Calculated properties

r2SCAN gives HgNa5F8 (space group I-4) a ΔHf of -2.5 eV/atom.
r2SCAN+rVV10 gives PaDy3K3S8 (space group R-3m) a ΔHf of -2.1 eV/atom.
r2SCAN predicts that Zr2NiCu3Al2 (space group P3m1) has a ΔHf of -0.5 eV/atom.
r2SCAN predicts that NaHg2O2I (space group P6222) has a ΔHf of -0.8 eV/atom.
r2SCAN+rVV10 predicts that PdFrTe (space group C2/m) has a ΔHf of -0.8 eV/atom.
r2SCAN+rVV10 predicts that C8H8CuN14O4 (space group P21/c) has a ΔHf of -0.1 eV/atom.
r2SCAN gives Ho2OSeF2 (space group P63/m) a ΔHf of -3.8 eV/atom.
r2SCAN gives RuFeSi2 (space group P4/mmm) a ΔHf of -0.4 eV/atom.